Benchmark for orthorhombic Ru2Si3

Electron mass. Calculations give 1.3 m_e with GGA-PBEsol and 1.1 m_e with r²SCAN. In the lab it is 3.9 m_e (orthorhombic, derived from temperature dependence of transport, Hall mobility and Seebeck).

Lattice thermal conductivity at 300 K. Calculations give 3.38 W/(m K) with Boltzmann equation in PBEsol. In the lab it is 2 W/(m K) (thermal conductivity, 300 K) and 4 W/(m K) (thermal conductivity, 300 K, lattice part, n-type).